First-principles data

[r²SCAN] hydrogen interstitial (H_i) in amorphous InGaZnO4, total charge -1, r(H–Zn) = 1.72 Å, r(H–In) = 1.79 Å, r(H···O) = 2.35 Å to the nearest O (remark: a learned potential made the glass; this method's wavenumbers just missed their lab check): harmonic ν_max of H = 1815 cm^-1, net Bader charge of H = -0.43 e
[r²SCAN] one H atom captured in an O vacancy in a-InGaZnO_x (In:Ga:Zn = 10:1:1), total charge +1, r(H–Ga) = 1.64 Å, r(H–In) = 2.14 Å, r(H···O) = 2.64 Å to the nearest O (remark: a learned potential made the glass; this method's wavenumbers just missed their lab check): harmonic ν_max of H = 1610 cm^-1, net Bader charge of H = -0.49 e